Simulation summary

Q: What does RPBE give for a single Ir adatom on Ru(0001) under 1.5% of biaxial compression (remark: the same calculation in r2SCAN+rVV10 missed its lab check on metal adatoms)?
A: The adatom adsorption energy, E_ads = E(slab+atom) − E(slab) − E(atom) is -5.297 eV.

Task: estimate the r2SCAN+rVV10 result for a single Cu adatom on Cu(100) with 25% of the surface-layer atoms replaced by Cr (remark: this method missed its lab check on metal adatoms; the added element's arrangement is assumed).
Answer: adatom adsorption energy, E_ads = E(slab+atom) − E(slab) − E(atom) -3.427 eV

Task: estimate the PBEsol result for a single Pd adatom on W(110) (remark: the same calculation in r2SCAN+rVV10 missed its lab check on metal adatoms).
Answer: adatom adsorption energy, E_ads = E(slab+atom) − E(slab) − E(atom) -5.079 eV

Q: What does RPBE give for Pt adatom on Pt(1 ML)/Ir(111), pseudomorphic (remark: the same calculation in r2SCAN+rVV10 missed its lab check on metal adatoms; the added element's arrangement is assumed)?
A: The adatom adsorption energy, E_ads = E(slab+atom) − E(slab) − E(atom) is -3.556 eV.

Task: estimate the RPBE result for a single Cu adatom on Cr-substituted Mo(110) (Cr in 1/4 of the top layer) (remark: the same calculation in r2SCAN+rVV10 missed its lab check on metal adatoms; the added element's arrangement is assumed).
Answer: adatom adsorption energy, E_ads = E(slab+atom) − E(slab) − E(atom) -3.014 eV

Task: estimate the RPBE result for one adsorbed O atom on an Co(0001) substrate (remark: not checked against measurements).
Answer: adatom adsorption energy, E_ads = E(slab+atom) − E(slab) − E(atom) -5.258 eV

Task: estimate the r2SCAN+rVV10 result for an isolated Ru atom on TiN(111) capped with a complete layer of O on the lattice sites of the next N layer (remark: this method missed its lab check on metal adatoms; an idealized termination).
Answer: adatom adsorption energy, E_ads = E(slab+atom) − E(slab) − E(atom) -2.890 eV